Calculated properties

HSE predicts that Sn₂PbP₂Se₆ [P3̄] (remark: doubtful: it includes the strain energy of another functional's geometry) has a ΔE_mix vs. P3̄ Sn₃P₂Se₆ and P3̄ Pb₃P₂Se₆ of 2.601 meV atom⁻¹.